{"formula": "bare Cu(110)", "case": "recoil ejection of Cu from the surface, kick along the outward normal to the Cu atom, which has 7 Cu-Cu bonds to the surface and is outermost, 0.72 nm² cell at 0 K", "xc": "r2SCAN molecular dynamics", "remark": "not checked against measurements", "outward kinetic energy left to the Cu once it has escaped (estimated after a recoil of 4.723 eV) [eV]": 0.16, "outward kinetic energy left to the Cu once it has escaped (estimated after a recoil of 6.23 eV) [eV]": 1.77}